We ran DFT-PBEsol on Si2N2O (space group Cmc21, #36) (+1% uniaxial strain along [010]) and found that its strain-induced change in total energy is 0.719 meV atom⁻¹ and its uniaxial stress (+ tensile, − compressive) is 2.125 GPa. When cubic SrF2 (space group Fm-3m) (-1.6% biaxial strain in the (001) plane) is calculated with PET-OMat-S (machine-learned potential), the strain-induced change in total energy is 3.471 meV atom⁻¹ and the mean in-plane stress σ∥ (positive = tensile) is -2.103 GPa. We ran PET-MAD-S 1.6 (machine-learned potential) on Ag (+1.5% shear strain between [110] and [001]) and found that its strain-induced change in total energy is 0.501 meV atom⁻¹ and its shear stress τ is 0.630 GPa. When Ruddlesden-Popper SnBa2O4 (-0.8% uniaxial strain along [001]) is calculated with PET-OMat-S (machine-learned potential), the strain-induced change in total energy is 0.493 meV atom⁻¹ and the uniaxial stress (+ tensile, − compressive) is -1.165 GPa. We ran DFT-PBE on Mo (space group Im-3m) (+1.5% shear strain between [001] and [110]) (remark: doubtful) and found that its strain-induced change in total energy is 1.203 meV atom⁻¹. When zinc-blende AlP (space group F-43m) (-1% biaxial strain in the (001) plane) is calculated with DFT-PBEsol, the strain-induced change in total energy is 1.687 meV atom⁻¹ and the mean in-plane stress σ∥ (positive = tensile) is -1.296 GPa. We ran DFT-PBE on MgCN2 (space group R-3m, #166) (+2.4% biaxial strain in the (0001) plane) and found that its strain-induced change in total energy is 6.402 meV atom⁻¹ and its mean in-plane stress σ∥ (positive = tensile) is 3.649 GPa. We ran PET-MAD-S 1.6 (machine-learned potential) on the scandium gallium aluminum nitride ScGaAlN3 (space group I4mm, #107) (+3% shear strain between [110] and [001]) and found that its strain-induced change in total energy is 5.442 meV atom⁻¹ and its shear stress τ is 5.949 GPa. When the sodium aluminum silicide NaAlSi (space group P4/nmm, #129) (+2% biaxial strain in the (001) plane) is calculated with DFT-PBEsol, the strain-induced change in total energy is 5.194 meV atom⁻¹ and the mean in-plane stress σ∥ (positive = tensile) is 1.965 GPa. When zinc-blende CdTe (space group F-43m) (+3% biaxial strain in the (001) plane, other dimensions held) is calculated with DFT-PBEsol, the strain-induced change in total energy is 15.17 meV atom⁻¹ and the mean in-plane stress σ∥ (positive = tensile) is 2.359 GPa. We ran PET-MAD-S 1.6+D3(BJ) (machine-learned potential) on rock-salt SrS (space group Fm-3m) (+3% biaxial strain in the (111) plane) and found that its strain-induced change in total energy is 14.29 meV atom⁻¹ and its mean in-plane stress σ∥ (positive = tensile) is 2.698 GPa. When the gold sulfide Au2S (space group Pn-3m, #224) (-1% biaxial strain in the (001) plane) is calculated with DFT-PBEsol, the strain-induced change in total energy is 0.217 meV atom⁻¹ and the mean in-plane stress σ∥ (positive = tensile) is -0.140 GPa. When TiSi2C3 (space group I-4m2, #119) (+1% biaxial strain in the (001) plane) is calculated with PET-OMAD-S (machine-learned potential), the strain-induced change in total energy is 2.232 meV atom⁻¹ and the mean in-plane stress σ∥ (positive = tensile) is 3.138 GPa. When rock salt BaS (+1.5% biaxial strain in the (111) plane, other dimensions held) is calculated with DFT-PBE, the strain-induced change in total energy is 4.089 meV atom⁻¹ and the mean in-plane stress σ∥ (positive = tensile) is 1.360 GPa. When GeSiC2 (space group R3m) (+3% biaxial strain in the (0001) plane) is calculated with GFN1-xTB (tight binding), the strain-induced change in total energy is 26.16 meV atom⁻¹ and the mean in-plane stress σ∥ (positive = tensile) is 10.85 GPa. When the zinc telluride ZnTe (+3% biaxial strain in the (001) plane) is calculated with Stillinger-Weber (force field), the strain-induced change in total energy is 11.37 meV atom⁻¹ and the mean in-plane stress σ∥ (positive = tensile) is 2.177 GPa. We ran DFT-PBEsol on zinc-blende BeSe (space group F-43m) (+1.5% uniaxial strain along [111], other dimensions held) and found that its strain-induced change in total energy is 1.872 meV atom⁻¹ and its uniaxial stress (+ tensile, − compressive) is 2.443 GPa. When Ti2CGe MAX phase (space group P63/mmc) (+2% biaxial strain in the (0001) plane) is calculated with MACE-MPA-0 (machine-learned potential), the strain-induced change in total energy is 10.26 meV atom⁻¹ and the mean in-plane stress σ∥ (positive = tensile) is 5.891 GPa. We ran DFT-PBEsol on gamma-AlTi (+3% biaxial strain in the (001) plane) (remark: doubtful) and found that its strain-induced change in total energy is 12.81 meV atom⁻¹. We ran SCAN on AlBNAs (space group R3m, #160) (-3% uniaxial strain along [0001]) and found that its strain-induced change in total energy is 13.36 meV atom⁻¹ and its uniaxial stress (+ tensile, − compressive) is -11.57 GPa. When B2AsSb (space group R3m, #160) (-1.5% uniaxial strain along [0001]) is calculated with PET-OMat-S+D3(BJ) (machine-learned potential), the strain-induced change in total energy is 3.182 meV atom⁻¹ and the uniaxial stress (+ tensile, − compressive) is -4.129 GPa. When galena (PbS) (space group Fm-3m) (+3% biaxial strain in the (001) plane, other dimensions held) is calculated with DFT-PBEsol, the strain-induced change in total energy is 20.89 meV atom⁻¹ and the mean in-plane stress σ∥ (positive = tensile) is 4.045 GPa. We ran MEAM (force field) on L11 CuPt (space group R-3m, #166) (+3% biaxial strain in the (0001) plane, other dimensions held) and found that its strain-induced change in total energy is 35.22 meV atom⁻¹ and its mean in-plane stress σ∥ (positive = tensile) is 12.35 GPa. When B11 CuTi (+3% biaxial strain in the (001) plane) is calculated with EAM (force field), the strain-induced change in total energy is 5.721 meV atom⁻¹ and the mean in-plane stress σ∥ (positive = tensile) is 1.946 GPa. We ran Tersoff (force field) on α-quartz SiO2 (+1% biaxial strain in the (0001) plane, other dimensions held) and found that its strain-induced change in total energy is 1.344 meV atom⁻¹ and its mean in-plane stress σ∥ (positive = tensile) is 1.596 GPa. When cubic ZnS (+0.8% biaxial strain in the (001) plane) is calculated with Stillinger-Weber (force field), the strain-induced change in total energy is 0.653 meV atom⁻¹ and the mean in-plane stress σ∥ (positive = tensile) is 0.653 GPa. We ran DFT-PBEsol on the gallium nitride GaN (+0.75% biaxial strain in the (0001) plane) and found that its strain-induced change in total energy is 1.244 meV atom⁻¹. We ran GFN1-xTB (tight binding) on zinc blende Sn0.5Ge0.5 (+1.6% biaxial strain in the (001) plane, other dimensions held) and found that its strain-induced change in total energy is 6.231 meV atom⁻¹ and its mean in-plane stress σ∥ (positive = tensile) is 2.092 GPa. When rock salt CaS (space group Fm-3m, #225) (-0.8% biaxial strain in the (111) plane) is calculated with PET-OMat-S (machine-learned potential), the strain-induced change in total energy is 1.101 meV atom⁻¹ and the mean in-plane stress σ∥ (positive = tensile) is -0.946 GPa. We ran modified Tersoff (force field) on lonsdaleite Si (+3% biaxial strain in the (10-10) plane, other dimensions held) and found that its strain-induced change in total energy is 25.99 meV atom⁻¹ and its mean in-plane stress σ∥ (positive = tensile) is 6.455 GPa. We ran MACE-MPA-0+D3(BJ) (machine-learned potential) on the zinc oxide ZnO (space group F-43m, #216) (-4.5% uniaxial strain along [111]) and found that its strain-induced change in total energy is 12.78 meV atom⁻¹ and its uniaxial stress (+ tensile, − compressive) is -6.902 GPa. When layered alpha-AlLiO2 (-3% uniaxial strain along [0001]) is calculated with DFT-PBEsol, the strain-induced change in total energy is 5.983 meV atom⁻¹ and the uniaxial stress (+ tensile, − compressive) is -7.918 GPa.